Computed values

compound, space group, case, functional, remark, result, experiment
Mn2Fe(CN)6, P-31m, -, r²SCAN, -, magnetic moment 0.00 μB/atom, -
Fe4Pt, I4/m, (001) surface, r²SCAN, -, surface energy 2.37 J/m2, -
BiLa3O6, "R-3, No. 148", start: r²SCAN, GW (G0W0@r²SCAN), -, calculated band gap 4.45 eV, -
SnZrCu2, "Fm-3m, No. 225", -, r²SCAN, -, volume 16.4 Å³/atom, -
Pt8Fe, "I4/mmm, No. 139", -, r²SCAN, -, bulk modulus 261 GPa, -
PbS, "Pnma, No. 62", -, HSE, -, calculated band gap 1.69 eV, PbS (phase not stated): band gap = 0.41 eV (bulk crystal)
Ni5Fe7, "P4/mmm, No. 123", -, r²SCAN, -, mean surface energy of the equilibrium shape 2.43 J/m²; flatness of the equilibrium shape 1.02; elongation of the equilibrium shape 1; sphericity of the equilibrium shape 0.96; formation energy of a 5 nm particle 0.149 eV per atom, -
V5GeSi2(100), "Fmmm, No. 69", -, r²SCAN, -, surface energy 2.18 J/m2, -
HgCd4Te5, R3m, neutral Te vacancy, r²SCAN+rVV10, -, change of the net moment by a vacancy 0.00 μB, -
Mn5Fe3, Cmmm, -, r²SCAN, -, bulk modulus 120 GPa, -
WNbO5, "P-1, No. 2", -, HSEsol, -, formation energy -2.42 eV/atom, -
Mn2SrF6, "P-31m, No. 162", -, r²SCANh, -, calculated band gap 3.97 eV, -
BaY6Si3B6O24F2, P3m1, (01-11) surface, r²SCAN, -, surface energy 1.36 J/m2, -
CuReHf2(111), "Fm-3m, No. 225", -, r²SCAN, -, work function 3.60 eV, -
MnP-type IrSi(010), -, sites: 2, "RPA, on RPBE's structures", -, adsorption energy of CO in the RPA -1.55 eV, -
Pt5TlAs, P4/mmm, -, r²SCAN, -, elongation of the equilibrium shape 1; flatness of the equilibrium shape 1.05; mean surface energy of the equilibrium shape 1.19 J/m²; formation energy of a 5 nm particle -0.019 eV per atom; sphericity of the equilibrium shape 0.96, -
TbCsS2, "P63/mmc, No. 194", -, HSE, 4f levels left out, calculated band gap 3.07 eV, -
FeCu47Sn16, Cm, -, r²SCAN, -, formation energy 0.04 eV/atom, -
WBaN3, "P21/c, No. 14", -, r²SCAN, -, density 7.18 g/cm³; energy above competing phases 39 meV/atom; cohesive energy 5.66 eV/atom, -
Tl2TeS4, "P21/c, No. 14", -, HSE, -, calculated band gap 1.38 eV, -
La5Bi2Sb2, C2/m, -, r²SCAN+rVV10, -, mean surface energy of the equilibrium shape 0.654 J/m²; flatness of the equilibrium shape 1.01; elongation of the equilibrium shape 1.01; sphericity of the equilibrium shape 0.83; formation energy of a 5 nm particle -0.929 eV per atom, -
Ga2Te3, "Imm2, No. 44", -, r²SCAN, -, formation energy -0.39 eV/atom, "Ga2Te3 (α, F-43m): formation enthalpy = -239 kJ/mol"
LiTaTeO6, R3, -, HSE, -, magnetic moment 0.00 μB/atom, -
Ru2BiO6, "P-31m, No. 162", -, HSE, -, volume 12.7 Å³/atom, -
HfSi2O6, "C2/c, No. 15", -, r²SCAN+rVV10, -, shear modulus 62 GPa; Young's modulus 157 GPa, -
In8Bi7YO24, "P1, No. 1", -, r²SCANh, -, calculated band gap 4.09 eV, -
Ni7CoSi8(20-1), "P-1, No. 2", nonmagnetic calculation, r²SCAN, -, work function 5.01 eV, -
SnHgRb2S4, "C2, No. 5", -, HSE, -, magnetic moment 0.00 μB/atom, -
CaAlO(BO3), Ccc2, -, HSE, -, calculated band gap 6.63 eV, -
chalcostibite CuSbS2, -, -, r²SCAN, -, density 4.93 g/cm³; energy above competing phases 7 meV/atom; cohesive energy 3.41 eV/atom, density = 4.98 g/cm³ (orthorhombic)
Al4SbAs3, P-43m, -, HSE, -, calculated band gap 1.36 eV, -
SnAg2Rb2Se4, "C222, No. 21", -, r²SCAN+rVV10, -, formation energy -0.70 eV/atom, -